Calculated properties

optPBE-vdW predicts that Zn2InHgAl2 (P4mm) has a mean atomic volume of 20 Å³ per atom.
rSCAN gives TaVAsP (Imm2) a mean atomic volume of 15 Å³ per atom.
LDA gives Ag2HgGeS2Te2 (C2) (-3% uniaxial strain along [010]) a mean atomic volume of 26 Å³ per atom.
PBEsol+SOC gives Mg2Pd3Sn (P-3m1) a mean atomic volume of 16 Å³ per atom.
HISS gives CuGa3As2Te2 (P-4m2) (+0.5% biaxial strain in the (110) plane) a mean atomic volume of 25 Å³ per atom.
PBEsol gives La3Se2SF3 (R32) a mean atomic volume of 20 Å³ per atom.
MACE-MPA-0+D3(BJ) (machine-learned potential) predicts that GeSe2O6 (P21/c) ((100) plane strained biaxially by +1%) (remark: doubtful: it relaxed to a cell whose proportions differ from the given one's by over 8%) has a mean atomic volume of 14 Å³ per atom.
MS2 predicts that CsKPdC2 (P3m1) has a mean atomic volume of 27 Å³ per atom.